DFT results

B3LYP-D4/C-PCM predicts that the aqueous cleavage of the Si-Si bond of Si(OH)-Si under the dimer of a nine-atom cage cut from Si(100) and capped with H (a cluster model of silicon) by OH⁻ (3 further explicit waters, etchant at 1 mol/L, associative path) (remark: this method missed its lab check) has a free energy rise between the two structures that determine the ωB97M-V barrier (25 °C) of 66.0 kJ mol⁻¹.